cubic As1 Cu3 S4 (P4̄3m, No. 215), -1.6% (001) biaxial strain by HSE → density of states within about 0.2 eV of the Fermi level 0.092 states/eV per atom
Pb2AlNbO6 (Fm-3m) by LDA → mean electron mass 0.56 electron masses